Calculated properties

Calculations on Znᵢ in GaAs (charge +1, 1 unpaired electron) with DFT (PBEsol) (remark: from a small supercell, whose images affect the defect strongly) yield a Zn self-force constant (same in all directions) of 4.6 eV/Å².